Computed values

With r2SCAN+D3(BJ), we obtain for LaH2Br in R-3m a volumetric mass density of 4.950 g/cm^3, an average nearest-neighbor distance of 2.530 Å, a unit-cell parameter a of 4.028 Å, a unit-cell parameter c of 31.64 Å and an average Br-site bond length (7 nearest neighbors) of 3.121 Å.
Calculations on TaZrAl4 in F-43m with DFT-r2SCAN yield a volumetric mass density of 6.383 g/cm^3, an average nearest-neighbor distance of 2.743 Å, a unit-cell parameter a of 7.341 Å and an average Ta-site bond length (16 nearest neighbors) of 3.077 Å.
Calculations on Al4SiO4 in Cmc2_1 with DFT-HSE06 yield a volumetric mass density of 2.378 g/cm^3, an average nearest-neighbor distance of 1.857 Å, a unit-cell parameter a of 6.192 Å, a b-axis lattice constant of 9.047 Å, a unit-cell parameter c of 9.971 Å and an average Si-site bond length (4 nearest neighbors) of 2.343 Å.
Calculations on MnRu in Pm-3m with DFT-PBEsol yield a volumetric mass density of 10.10 g/cm^3, an average nearest-neighbor distance of 2.554 Å, a unit-cell parameter a of 2.949 Å and an average Ru-site bond length (8 nearest neighbors) of 2.554 Å.
With DFT-HSE06, we obtain for Mg2Zn6SeSTe6 in Cm a volumetric mass density of 4.906 g/cm^3, an average nearest-neighbor distance of 2.570 Å, a unit-cell parameter a of 28.05 Å, a b-axis lattice constant of 4.294 Å, a unit-cell parameter c of 7.433 Å and a conventional-cell β of 95.04 deg.
With DFT-r2SCAN, we obtain for α-ThSi2-type LaSi2 in I41/amd a volumetric mass density of 4.944 g/cm^3, an average nearest-neighbor distance of 2.605 Å, a unit-cell parameter a of 4.371 Å, a unit-cell parameter c of 13.72 Å and an average La-site bond length (12 nearest neighbors) of 3.251 Å. As measured, it has a density of 5.1 g/cm³ and a = 4.28, c = 13.75 Å (C_c (ThSi2 type)).
Calculations on Co4Pd4Pt5 in I4/m with DFT-PBEsol yield a volumetric mass density of 15.33 g/cm^3, an average nearest-neighbor distance of 2.587 Å, a unit-cell parameter a of 9.677 Å, a unit-cell parameter c of 3.788 Å and an average Co-site bond length (12 nearest neighbors) of 2.661 Å.
Calculations on Mn5NiCo6 in Cmmm with DFT-r2SCAN yield a volumetric mass density of 8.137 g/cm^3, an average nearest-neighbor distance of 2.453 Å, a unit-cell parameter a of 4.037 Å, a b-axis lattice constant of 12.14 Å, a unit-cell parameter c of 5.721 Å and an average Ni-site bond length (8 nearest neighbors) of 2.443 Å.
With DFT-PBEsol, we obtain for MnFeCo2Pd6 in P21/m a volumetric mass density of 10.65 g/cm^3, an average nearest-neighbor distance of 2.589 Å, a unit-cell parameter a of 8.389 Å, a b-axis lattice constant of 3.787 Å, a unit-cell parameter c of 8.515 Å and a conventional-cell β of 91.05 deg.
With r2SCAN+D3(BJ), we obtain for HfPtTe4 in P2/m a volumetric mass density of 8.471 g/cm^3, an average nearest-neighbor distance of 2.755 Å, a unit-cell parameter a of 6.427 Å, a b-axis lattice constant of 4.004 Å, a unit-cell parameter c of 6.735 Å and a conventional-cell β of 91.37 deg.
Calculations on CoIr4Fe3 in I4/mmm with DFT-PBEsol yield a volumetric mass density of 16.71 g/cm^3, an average nearest-neighbor distance of 2.575 Å, a unit-cell parameter a of 3.729 Å, a unit-cell parameter c of 14.23 Å and an average Ir-site bond length (12 nearest neighbors) of 2.597 Å.
Calculations on SrMgLi2Ga2 in P-3m1 with DFT-r2SCAN yield a volumetric mass density of 3.307 g/cm^3, an average nearest-neighbor distance of 2.824 Å, a unit-cell parameter a of 4.564 Å, a unit-cell parameter c of 7.385 Å and an average Li-site bond length (7 nearest neighbors) of 2.761 Å.
With r2SCAN+D3(BJ), we obtain for C6H2F4O2 in P2_1/c (+3% biaxial strain parallel to (010)) a volumetric mass density of 2.035 g/cm^3, an average nearest-neighbor distance of 1.239 Å and an out-of-plane strain normal to (010) of -3.673 %.
Calculations on Rb3CrH6 in Fm-3m with DFT-PBEsol yield a volumetric mass density of 3.138 g/cm^3, an average nearest-neighbor distance of 2.097 Å, a unit-cell parameter a of 8.731 Å and an average Cr-site bond length (6 nearest neighbors) of 1.728 Å.
With DFT-PBEsol, we obtain for Pb2Hg2Se3Te in P3m1 a volumetric mass density of 8.045 g/cm^3, an average nearest-neighbor distance of 2.785 Å, a unit-cell parameter a of 4.398 Å, a unit-cell parameter c of 14.54 Å and an average Pb-site bond length (4 nearest neighbors) of 3.010 Å.
With DFT-r2SCAN, we obtain for YbRuS3 in Pnma a volumetric mass density of 6.831 g/cm^3, an average nearest-neighbor distance of 2.452 Å, a unit-cell parameter a of 6.619 Å, a b-axis lattice constant of 8.927 Å, a unit-cell parameter c of 6.094 Å and a mean first-shell distance ⟨R⟩ for the S site of 2.475 Å.
With DFT-r2SCAN, we obtain for Sn2Cd2S3Te in P4mm a volumetric mass density of 5.612 g/cm^3, an average nearest-neighbor distance of 2.635 Å, a unit-cell parameter a of 4.200 Å, a unit-cell parameter c of 11.51 Å and an average Sn-site bond length (6 nearest neighbors) of 3.014 Å.
Calculations on Mg2GePbP4 in I-4 with DFT-r2SCAN yield a volumetric mass density of 3.891 g/cm^3, an average nearest-neighbor distance of 2.421 Å, a unit-cell parameter a of 5.846 Å, a unit-cell parameter c of 11.30 Å and an average Mg-site bond length (4 nearest neighbors) of 2.543 Å.
Calculations on KHSe in Cc with DFT-PBEsol yield a volumetric mass density of 1.934 g/cm^3, an average nearest-neighbor distance of 2.082 Å, a unit-cell parameter a of 6.904 Å, a b-axis lattice constant of 6.800 Å, a unit-cell parameter c of 8.759 Å and a conventional-cell β of 95.89 deg.
Calculations on Y2S2Se in Imm2 with DFT-HSE06 yield a volumetric mass density of 3.954 g/cm^3 and an average nearest-neighbor distance of 2.735 Å.
With DFT-PBEsol, we obtain for Cs2NpCl6 in Fm-3m a volumetric mass density of 4.050 g/cm^3, an average nearest-neighbor distance of 2.838 Å, a unit-cell parameter a of 10.55 Å and a mean first-shell distance ⟨R⟩ for the Cl site of 2.583 Å.
Calculations on Ca2GeS4 in P21/m with DFT-HSE06 yield a volumetric mass density of 2.881 g/cm^3, an average nearest-neighbor distance of 2.378 Å, a unit-cell parameter a of 6.563 Å, a b-axis lattice constant of 6.686 Å, a unit-cell parameter c of 7.739 Å and a conventional-cell β of 107.4 deg. In the lab, Ca2GeS4 (orthorhombic, Pnma) shows a density of 2.58 g/cm³.
With DFT-PBEsol, we obtain for CaAg2PbSSe3 in P1 a volumetric mass density of 6.229 g/cm^3, an average nearest-neighbor distance of 2.584 Å, a unit-cell parameter a of 5.918 Å, a b-axis lattice constant of 6.070 Å, a unit-cell parameter c of 6.421 Å and an average Pb-site bond length (4 nearest neighbors) of 2.884 Å.
With DFT-PBEsol, we obtain for Cd5SeTe4 in I-4 a volumetric mass density of 5.806 g/cm^3, an average nearest-neighbor distance of 2.729 Å, a unit-cell parameter a of 10.13 Å, a unit-cell parameter c of 6.412 Å and an average Cd-site bond length (4 nearest neighbors) of 2.777 Å.